PBEsol + Boltzmann transport with a constant relaxation time run on MgGa (space group I41/a, tetragonal), r²SCAN geometry (remark: the same calculation in r2SCAN missed its lab check on Hall coefficients for a constant mean free path) finished: 295 K ordinary Hall coeff. (low field, B along a, − for electrons, + for holes) = -0.399 ×10⁻¹⁰ m³/C, ordinary Hall coefficient R0 in the low-field limit (T = 295 K, H ∥ c, negative for electrons) = 1.53 ×10⁻¹⁰ m³/C, low-field ordinary Hall constant at 295 K, averaged over field directions (positive if hole-like) = 0.244 ×10⁻¹⁰ m³/C
HSE run on one N atom replacing one O atom in amorphous In-Ga-Zn oxide (In:Ga:Zn atomic ratio 4:2:3), O site originally coordinated by three In atoms at 2.07, 2.10 and 2.17 Å (remark: a learned potential made the glass; not checked against measurements, and a related check on crystals missed; one site in one model) finished: ΔE_rxn of O vacancy filling (½N2 reference, charge 0 → -1, EF = EC, negative when favored) = 1.57 eV, ΔE_rxn of O vacancy filling (½N2 reference, charge +2 → -1, EF = EC, negative when favored) = 1.74 eV
scalar-relativistic Hartree-Fock run on an isolated pair of neutral H and Ir atoms, lowest electronic state found, relative to the separate atoms (remark: not checked against measurements; lacks spin-orbit coupling, which matters here) finished: potential energy of interaction with the atoms 1 Å apart = 6.836 eV, potential energy of interaction with the atoms 1.1 Å apart = 3.025 eV, potential energy of interaction with the atoms 1.2 Å apart = 0.731 eV, potential energy of interaction with the atoms 1.3 Å apart = -0.602 eV
r2SCAN+rVV10 on r2SCAN geometries run on Si(100)-(2×1), with one Br on each dimer atom, one impact of a neutral 50 eV Ar atom, incident along the normal, on a line that passes 0.53 Å from Si 2.5 Å below the top and 1.39 Å from Si 3.8 Å below the top, slab at 0 K, at the moment of the greatest force on the projectile (remark: not checked against measurements; one trajectory, not a mean) finished: P.E. w.r.t. the resting slab and a non-interacting projectile = 24.25 eV